DFT results

| Compound | Case | Method | Remark | Result |
|---|---|---|---|---|
| clean copper (111) surface | ordered monolayer of the phosphonic acid C6H7O3P (R-PO(OH)2 → RPO3H* + ½ H2, R = phenyl), grafting density 5.21 molecules/nm², 2 per simulation cell | rev-vdW-DF2 | this kind of calculation missed its lab check; such changes were mostly too negative | work function change upon coating -1.38 eV |
| clean tungsten (110) surface | ordered monolayer of the amine C12H27N (R-NH2 → RNH2*, R = dodecyl), grafting density 4.72 molecules/nm², 1 per simulation cell | rev-vdW-DF2 | this kind of calculation missed its lab check; such changes were mostly too negative | work function change upon coating -2.96 eV |
| clean ruthenium (0001) surface | ordered monolayer of the phosphonic acid C6H7O3P (R-PO(OH)2 → RPO3* + H2, R = phenyl), grafting density 3.17 molecules/nm², 1 per simulation cell | optB88-vdW on rev-vdW-DF2 geometries | this kind of calculation missed its lab check; such changes were mostly too negative; noisy by about 0.05 eV | work function change upon coating -1.22 eV |
| clean molybdenum (110) surface | ordered monolayer of the thiol C18H38S (R-SH → RS* + ½ H2, R = octadecyl), grafting density 4.09 molecules/nm², 2 per simulation cell | BEEF-vdW on rev-vdW-DF2 geometries | this kind of calculation missed its lab check; such changes were mostly too negative | work function change upon coating -1.81 eV |
| adsorbate-free monoclinic HfO₂(1̄11) surface | ordered monolayer of the carboxylic acid C12H24O2 (R-COOH → RCOO* + H*, R = undecyl, H* on a surface anion), grafting density 4.58 molecules/nm², 2 per simulation cell | BEEF-vdW on rev-vdW-DF2 geometries | this kind of calculation missed its lab check; such changes were mostly too negative | work function shift ΔΦ on coating (vacuum-level step, excluding band bending) -1.30 eV |
| bare Cu2O(111) | ordered monolayer of the alcohol C18H38O (R-OH → RO* + H*, R = octadecyl, H* on a surface anion), 4.84 molecules per nm², 3 per cell | r2SCAN+rVV10 on rev-vdW-DF2 geometries | this kind of calculation missed its lab check; such changes were mostly too negative; a non-stoichiometric surface may be more stable; not every molecule is bonded to the surface; protons moved, so the layer isn't quite the equation's product; includes a rearrangement of the surface | work function shift ΔΦ on coating (vacuum-level step, excluding band bending) -2.08 eV |
| clean anatase TiO₂(101) surface | ordered monolayer of the carboxylic acid C13H26O2 (R-COOH → RCOO* + H*, R = dodecyl, H* on a surface anion), grafting density 5.17 molecules/nm², 2 per simulation cell | optB88-vdW on rev-vdW-DF2 geometries | this kind of calculation missed its lab check; such changes were mostly too negative | work function shift ΔΦ on coating (vacuum-level step, excluding band bending) -1.04 eV |
| clean (0001) facet of α-phase Al₂O₃ | ordered monolayer of the phosphonic acid C2H7O3P (R-PO(OH)2 → RPO3H* + H*, R = ethyl, H* on a surface anion), grafting density 5.11 molecules/nm², 1 per simulation cell | optB88-vdW on rev-vdW-DF2 geometries | this kind of calculation missed its lab check; such changes were mostly too negative; protons moved, so the layer isn't quite the equation's product; includes a rearrangement of the surface | work function shift ΔΦ on coating (vacuum-level step, excluding band bending) -0.18 eV |